Crystal; Symmetry; Case; Theory; Remark; Result
bare buckled-dimer Si(100)-p(2×2) + Br (13.5 nm⁻²); -; recoil ejection of Si2Br5 from the surface, individual trajectory after a 1.925 eV surface-normal kick toward the vacuum on Si2Br5 as a whole, linked to the slab by 1 Si–Si bond, its Si located 3.48 Å below the uppermost atom, 1.18 nm² cell at 0 K; r2SCAN molecular dynamics; may be off, as the trajectory didn't conserve energy well; "gain in potential energy (at 59.45 fs) 0.43 eV; gain in potential energy (at 138.94 fs) 1.20 eV; gain in potential energy (at 365.5 fs) 1.67 eV; gain in potential energy (at 683.47 fs) 1.64 eV; gain in potential energy (at 961.7 fs) 1.57 eV; gain in potential energy (at 1231.97 fs) 1.51 eV"
monoclinic HfO2; P21/c; W on Hf's site next to Zr on Hf's site, charge +1, spin 1/2, about C1 symmetry, nucleus: O with 1 W at 1.95 Å and 2 Hf at 2.12 to 2.21 Å, 1.95 Å from the atom with the most spin; HSE06; -; "principal ¹⁷O hyperfine value (smallest in size) 5.37 MHz; principal ¹⁷O hyperfine value (middle in size) 6.86 MHz; principal ¹⁷O hyperfine value (largest in size) -11.3 MHz; core-polarization part of the isotropic ¹⁷O hyperfine coupling 2.38 MHz"
adlayer of vtms on Al/Cu-terminated θ-CuAl2(101); -; 1.88 nm² cell, vtms: vinyltrimethylsilane, SiC5H12; RPBE//rev-vdW-DF2; not checked against measurements; "mean adsorption energy per adsorbate (negative if bound) (0.5 per nm²) 0.15 eV; mean adsorption energy per adsorbate (negative if bound) (1.1 per nm²) 0.29 eV; mean adsorption energy per adsorbate (negative if bound) (1.6 per nm²) 0.29 eV; mean adsorption energy per adsorbate (negative if bound) (2.1 per nm²) 0.31 eV; mean adsorption energy per adsorbate (negative if bound) (2.7 per nm²) 0.59 eV"
dissociation of adsorbed C6H6 into adsorbed cyclo[CCHCHCHCHCH] and adsorbed H on Ir(100); -; -; harmonic transition-state theory on optB88-vdW//rev-vdW-DF2; the same calculation in rev-vdW-DF2 missed its lab check on barriers; "log10 of the forward rate constant in s⁻¹ (200 °C) -1.0; log10 of the forward rate constant in s⁻¹ (300 °C) 1.4; log10 of the forward rate constant in s⁻¹ (400 °C) 3.1; log10 of the backward rate constant in s⁻¹ (300 °C, per site at unit coverages) 6.7; log10 of the reaction probability per collision from the gas (300 °C) 0.0"
orthorhombic ordered Mg0.5Zn0.5O; Pmc21, orthorhombic; Pt dopant on a Zn site, atomically ordered alloy; r2SCAN with HSE06 band edges; "spin-orbit coupling matters here, and is left out; less sure for a partly filled d or f shell; a charge may not be stable; the host's gap may be too narrow"; "transition level above valence band (-1/-2) 3.73 eV; transition level below conduction band (-1/-2) 0.13 eV"
antipolar orthorhombic (Pbca) Hf0.5Zr0.5O2 doped with 18.8 cat.% Tm, charge-compensated by oxygen vacancies on 4.69% of the O sites; -; unstressed, disorder represented by a single Hf13Zr13Tm6O61 quasirandom cell; r2SCAN+rVV10; "not checked against measurements; the polar phase is strongly distorted; a more distorted form of the stress-free antipolar phase is lower"; energy relative to the polar Pca21 phase -3.0 meV per formula unit
hexagonal titanium disilicide; P6222, hexagonal; C40-type, sheared along [-12-10] on the (0001) plane, remaining stresses relaxed to zero; RPBE; past the first instability in r2SCAN; "true shear stress (at 26.7% shear strain) 15.1 GPa; true shear stress (at 28% shear strain) 15.0 GPa; true shear stress (at 28.9% shear strain) 14.7 GPa; true shear stress (at 29.8% shear strain) 14.3 GPa; true shear stress (at 31.5% shear strain) 13.7 GPa"
surface-fluorinated α-Al2O3(0001), 10.2 F nm⁻²; -; ligand transfer F* + Ga(NMe2)3 → NMe2* + GaF(NMe2)2, which hands NMe2 to a top Al atom (originally bonded to 2 O and 2 F), surface unit cell of 1.37 nm²; r2SCAN+rVV10; "the saddle may be that of another motion; the starting site has a lower form"; "zero-point correction to the activation barrier (from the adsorbed state) -0.04 eV; zero-point correction to the transition-state energy (relative to the separated reactants) 0.00 eV"
amorphous In-Zn-O with In:Zn = 1:5; -; "Zn atom (neighbours O at 1.93, 1.98, 2.00 and 2.06 Å; nearest metal Zn at 2.76 Å), non-defective cell, melt-quench realization 5"; r²SCAN; "not checked against measurements; a learned potential made the glass"; initial-state Zn 1s binding-energy shift (relative to its element's mean in the defect-free film) -0.13 eV
GaN(10-10), with one OH on each top Ga and one H on each top N, after adsorbing 6.1 HCl per nm²; -; 0.99 nm² cell; r2SCAN+rVV10; a rebuilt layer, which a real surface needn't reach; number of broken back bonds in the cell 6
a bilayer of MoSSe (S-Mo-Se from the bottom) on MoSSe (Se-Mo-S from the bottom) in AbA BcB stacking; -; under a vertical pressure of 8 GPa, sites lettered from the bottom, anions in capitals; HSE06-D3(BJ) on r2SCAN+rVV10 geometries; not checked against measurements; electrostatic potential step (vacuum above minus below) -149.6 mV
glassy GeSe2; -; one HCl molecule, at the migration bottleneck of one glass model, centred 1.99 Å from the nearest atom before gas insertion, tightest contact 2.02 Å from guest H to host Se; r2SCAN on r2SCAN+rVV10 geometries; "not checked against measurements; a learned potential made the glass; a lower path may be missing"; "barrier to permeation (highest point of the easiest path through the glass, relative to the free gas) 0.77 eV; barrier to diffusion (highest point of the easiest path through the glass, relative to the lowest site) 0.87 eV"
2H-aluminum nitride; -; pair made of a Zr dopant on an Al site and a B dopant on an Al site, charge-state-specific ground-state geometry; DD-r2SCAN; not checked against measurements; "lowest principal value of the elastic dipole (positive if it expands the crystal) (charge +1, Fermi level at the valence band top) -4.9 eV; middle principal value of the elastic dipole (positive if it expands the crystal) (charge +1, Fermi level at the valence band top) -2.9 eV; highest principal value of the elastic dipole (positive if it expands the crystal) (charge +1, Fermi level at the valence band top) -0.1 eV"
3C-silicon carbide; -; Cl dopant on a C site, q = +2, S = 1/2, n_def = 1 × 10²⁰ cm⁻³, no scattering by free electrons or holes; r2SCAN + T-matrix and Boltzmann transport; "this method missed its lab check on dopants that give free carriers; the defect's scattering is probably a little low; leaves out scattering by the defect's spin or reorientation; may not be converged in the phonon mesh"; lattice thermal conductivity at 300 K (with only the defect's force-constant change) 264 W/(m K)
amorphous Ga-Zn oxide (Ga:Zn = 2:1); -; "O atom (bonded to 2 Ga and 1 Zn; 3.76 Å from the defect) at interstitial H (charge +1; as a hydroxyl; nearest metals Ga at 2.5 Å, Ga at 2.6 Å, Ga at 2.7 Å, Zn at 2.9 Å and Ga at 2.9 Å)"; r²SCAN; "such values missed their lab check; a learned potential made the glass; includes a lasting rearrangement of the glass"; "quadrupole coupling C_Q of ¹⁷O 5.29 MHz; field-gradient asymmetry η 0.48"
adsorbate-free hexagonal La2O3(0001); -; C atom (bonded to 3 H and C) of intact adsorbed EtSH, surface coverage 0.83 nm⁻²; r2SCAN ΔSCF on r2SCAN+rVV10 geometries; "not checked against measurements; at best metastable, as a reacted form is lower"; initial-state part of the C 1s shift (relative to C bonded to 3 H and C in gaseous EtSH) 0.29 eV
conversion of 5 TiF4 and 13 SiH3N(CH3)2 gas molecules into one formula unit of solid Ti5Si3 plus 13 CH3NCH2, 10 SiF2 and 26 H2 in the gas phase; -; -; rev-vdW-DF2; this method missed its lab check, putting depositions too far uphill; "electronic reaction energy 30.05 eV; reaction free energy with each gas at 1 bar (200 °C) 7.39 eV; reaction free energy with each gas at 1 bar (300 °C) 3.39 eV; reaction free energy with each gas at 1 bar (400 °C) -0.65 eV"
hydroxylated bixbyite In2O3(111), with 3.4 bridging OH per nm²; -; "reaction O-SnMe3* + H2O → O-SnMe2(OH)* + CH4 (co-reactant's ligand exchange; following O-H* + SnMe4 → O-SnMe3* + CH4; the grafted Sn is bonded to one O of the surface), 1.78 nm² cell"; transition-state theory on r2SCAN+rVV10; "this method missed its lab check on barriers; a higher saddle may lie on the way; the barrier may be largely the molecule's release from another site"; log10 of the rate constant of crossing the barrier in s⁻¹ (from the adsorbed state, 400 °C) 0.7
RhCl(PF3)2* on Rh(100); -; -; RPBE//rev-vdW-DF2; "the same calculation in rev-vdW-DF2 missed its lab check; a bond is so stretched that an adsorbate may be little more than its pieces; some starts fell apart, so it may be short-lived"; "adsorption energy (negative if bound) -2.10 eV; formation energy (against Rh(s), HCl(g), HF(g), PH3(g) and H2(g)) -4.22 eV"
amorphous Ga-Zn-O with Ga:Zn = 1:1; -; "Zn atom (with a share of the trapped electrons; neighbours O at 2.02, 2.06 and 2.09 Å; nearest metal Ga at 2.52 Å; 1.53 Å from the defect) at an O vacancy (charge 0; the missing O was bonded to 2 Ga and 1 Zn; nearest metals Zn at 1.5 Å, Ga at 1.6 Å, Ga at 2.5 Å, Zn at 3.0 Å and Ga at 3.3 Å)"; r2SCAN ΔSCF; "not checked against measurements; a learned potential made the glass"; core-level Zn 2p binding-energy shift (relative to its element's mean in the defect-free film) 0.27 eV
bare Ge(100) slab with p(2×2) dimer buckling; -; "O atom (in MoO2; bonded to Mo, and to Ge of the surface) of the adsorbed product of the step MoO2Cl* → MoO2* + Cl* (earlier: MoO2Cl2 dissociates at its bond to Cl), surface coverage 0.78 nm⁻²"; r2SCAN+rVV10; the product may have lower forms; "bond length O-Mo 1.88 Å; bond length O-Ge (to the surface) 1.87 Å; height above the adsorbate-free surface's top heavy atom 1.0 Å"
transition state of the gas-phase protolysis NbH3Cp2 + HI → NbH3CpI + CpH; -; S = 0 pathway, step 2 of 2; ωB97X-D3(BJ); -; "H-C distance (bond that the reaction forms) 1.12 Å; H-C Mayer bond order (bond that the reaction forms) 0.82"
Si0.5Ge0.5(100)(2×1) with one H per dimer atom; -; etch step H2O2(g) → H2O (near the surface, with no covalent bond to it) + O (on its neighbour Si and a further Si), with the surface's Si-Si parted (the first reaction of H2O2 near the Ge-Si back bond of (*Si)2(*SiH)GeH), near the site: one Si atom starts bonded to Si at 2.35, Ge at 2.38, Ge at 2.40, Ge at 2.41 Å, 1.22 nm² cell; rev-vdW-DF2//r2SCAN+rVV10; "not checked against measurements; one random arrangement of the alloy"; "adsorption energy before reaction (negative if bound) -0.27 eV; reaction energy (from the separated reactants to the product) -4.76 eV"
C; Fd-3m; I on C's site, charge +2, 1 unpaired electron, no free-carrier scattering, 1e20 defects/cm³; HSE06 (partly with r2SCAN force constants) + T-matrix and Boltzmann transport; "the same calculation in r2SCAN missed its lab check on dopants that give free carriers; leaves out scattering by the defect's spin or reorientation; from a small supercell, whose images affect the defect strongly"; "mean phonon-defect scattering rate from the force-constant change alone (4 THz) 5.6 ns⁻¹; mean phonon-defect scattering rate from the force-constant change alone (6 THz) 74 ns⁻¹; mean phonon-defect scattering rate from the force-constant change alone (8 THz) 420 ns⁻¹; mean phonon-defect scattering rate from the force-constant change alone (12 THz) 160 ns⁻¹; mean phonon-defect scattering rate from the force-constant change alone (16 THz) 140 ns⁻¹; mean phonon-defect scattering rate from the force-constant change alone (24 THz) 120 ns⁻¹"